Q: What does HSE06 ΔSCF on r2SCAN+rVV10 geometries give for a surface Hf atom (bonded to 5 O and H; 0.9 Å below the adsorbate-free surface's top heavy atom) beside reacted trisilylamine (split into H8NSi3 (on Hf and O) and H (on Hf)) on pristine (001) facet of m-HfO$_2$ (adsorbed at a surface density of 0.95 × 10¹⁴ per cm²) (remark: its lab check passed, but had no case like this; the surface is metastable, as it has a lower form; its calibration, in a metal, may not carry over; other products may be lower; less sure for a transition metal in a compound)?
A: The core-level Hf 4f7/2 binding energy (from the vacuum level of the adsorbate-free surface, calibrated to one measured line) is 21.83 eV.